Computed values

rev-vdW-DF2 predicts that Hf(MeCp) adsorbed on Si-terminated HfSi(210) (axes b < c < a) has a d_min(Hf–Si), adsorbate Hf to surface Si of 2.54 Å, a d_min(Hf_ads-Hf_surf) of 3.14 Å, a longest hafnium-carbon bond length in the adsorbate of 2.51 Å and a r_max(C–C), adsorbate-internal bonds of 1.50 Å.